DFT results

When Pd2Ag3 in R-3m, #166 is calculated with r2SCAN meta-GGA, the volume is 16.2 Å³/atom.